The (11-20) facet of Hf2PdP2 in P63/mmc (slab thickness = 7.8 Å) was studied in r2SCAN meta-GGA, where its mean density of states in a window of roughly ±0.2 eV centred on EF equals 0.349 states/eV per atom.

Within TM, the (001) facet of PtSbAs in P21/c (slab thickness = 9.4 Å) is found to have a mean density of states in a window of roughly ±0.2 eV centred on EF of 0.380 states/eV per atom.